DFT results

formula; method; remark; result
amorphous Zn72Mg28 oxide; r2SCAN with HSE06's shift; a learned potential made the glass; optical constant n at 633 nm 1.957
a-B0.67Si0.33O1.09N0.38; r2SCAN meta-GGA; a learned potential made the glass; static dielectric constant 4.05
amorphous GeO2-doped ZnO (22 mol% GeO2); r2SCAN with HSE06's shift; a learned potential made the glass; optical constant n at 633 nm 1.957
a-ZnO-Ga2O3 (molar ratio 80.2:19.8); r2SCAN meta-GGA; a learned potential made the glass; static dielectric constant 12.3
a-C14N25Si61 (2.700 g/cc); r2SCAN+rVV10; a learned potential made the glass; "Young's modulus 199 GPa; mean bond distance 1.988 Å; per-atom formation energy -0.288 eV/atom; calculated pressure -3.0 GPa"
a-SiO2-Al2O3-GeO2 (molar ratio 64.4:13:22.6); r2SCAN+rVV10; a learned potential made the glass; "volumetric mass density 2.641 g/cm3; Young's modulus 63.7 GPa; average number of nearest neighbors per cation 4.05; mean bond distance 1.678 Å; per-atom formation energy -2.71 eV/atom"
amorphous As47Se53; r2SCAN+D3; a learned potential made the glass; calculated band gap E_g excluding band-tail states 1.62 eV
a-Si0.55Y0.28Al0.17O1.04N0.49; r2SCAN+rVV10; a learned potential made the glass; "volumetric mass density 3.581 g/cm3; Young's modulus 121 GPa; average number of nearest neighbors per cation 4.75; mean bond distance 1.964 Å; per-atom formation energy -2.62 eV/atom"